{"formula": "CaYZn2Ga2", "sg": "P-3m1, #164", "xc": "LDA", "density of states within about 0.2 eV of the Fermi level [states/eV per atom]": 0.422}
{"formula": "CrIn", "sg": "Fd-3m", "xc": "HSE06", "density of states within about 0.2 eV of the Fermi level [states/eV per atom]": 0.341, "largest spin moment on one atom [μB]": 4.250}
{"formula": "LaAg4In", "sg": "Cmmm, #65", "xc": "WC", "density of states within about 0.2 eV of the Fermi level [states/eV per atom]": 0.487}
{"formula": "MnPd2Ga", "sg": "I4/mmm, #139", "xc": "LDA", "density of states within about 0.2 eV of the Fermi level [states/eV per atom]": 0.394, "mean Fermi velocity [10⁵ m/s]": 4.486, "spin polarisation near the Fermi level [%]": -22.97, "largest spin moment on one atom [μB]": 3.414, "magnetocrystalline anisotropy (positive for an easy axis) [meV/atom]": -0.164, "magnetocrystalline anisotropy per volume (positive for an easy axis) [MJ/m³]": -1.931}
{"formula": "Hf3SiC", "sg": "Cmcm, #63", "case": "under biaxial strain of -2.4% in the (001) plane, other dimensions fixed", "xc": "PBEsol", "density of states within about 0.2 eV of the Fermi level [states/eV per atom]": 0.531, "energy relative to the unstrained cell [meV/atom]": 25.82, "mean in-plane stress, positive in tension [GPa]": -10.76}
{"formula": "Si2CGe", "sg": "C2/m, #12", "xc": "BLYP", "remark": "doubtful: a label or description may not fit the structure that was computed", "density of states within about 0.2 eV of the Fermi level [states/eV per atom]": 0.316}
{"formula": "W2Ru5Co", "sg": "Amm2, #38", "xc": "r²SCAN", "remark": "doubtful: the average over energy may be far from the value at the Fermi level itself, and can even change the other way", "density of states within about 0.2 eV of the Fermi level [states/eV per atom]": 0.836}
{"formula": "CoNi2In3", "sg": "P-3m1", "xc": "AM05", "density of states within about 0.2 eV of the Fermi level [states/eV per atom]": 0.747, "spin polarisation near the Fermi level [%]": -16.50, "largest spin moment on one atom [μB]": 0.306}